TiMoCo6 [P-6m2]; PBEsol; heat of formation: -0.18 eV per atom
ZnIrAs2 [R3m]; MACE-MPA-0 (machine-learned potential); heat of formation: 0.03 eV per atom
Ir3Ga [Pm-3m]; MACE-MPA-0 (machine-learned potential); heat of formation: -0.08 eV per atom
La2CCl [R-3m]; SevenNet-l3i5 (machine-learned potential); heat of formation: -1.10 eV per atom
tungsten aluminum nitride WAlN2 [P3m1]; PBEsol; heat of formation: -0.72 eV per atom
WC-type TaC [P-6m2]; PET-MAD-S 1.6 (machine-learned potential); heat of formation: -0.29 eV per atom [measured: TaC (Fm-3m): formation enthalpy = -35 kcal/mol, or -0.759 eV/atom (298 K)]
ordered Nb0.5Ta0.5O2 [I-4m2]; r²SCAN (remark: doubtful: it includes the strain energy of another functional's geometry); heat of formation: -2.80 eV per atom
titanium molybdenum telluride TiMo3Te8 [P-6m2]; rev-vdW-DF2; heat of formation: -0.33 eV per atom
MnP-type PdSi [Pnma]; PBEsol; heat of formation: -0.62 eV per atom [measured: formation enthalpy = -54 kJ/mol]
HfSiGe2 [P-4m2]; PET-OMAD-S (machine-learned potential); heat of formation: 0.35 eV per atom
SnPb3TeSe3 [Cm]; PBE; heat of formation: -0.48 eV per atom
sodium vanadium oxide NaV2O5 [Pmmn]; PBEsol; heat of formation: -2.39 eV per atom
indium gallium nitride InGa2N3 [C2221]; RPBE (remark: doubtful: it includes the strain energy of another functional's geometry); heat of formation: -0.22 eV per atom
magnesium cadmium calcium sulfide Mg2CdCaS4 [Cm]; PW91 (remark: doubtful: it includes the strain energy of another functional's geometry); heat of formation: -1.37 eV per atom
Ni9GaAl2 intermetallic [P4/mmm]; LDA; heat of formation: -0.43 eV per atom
PdPtSbBi [P3m1]; PET-MAD-S 1.6 (machine-learned potential); heat of formation: -0.36 eV per atom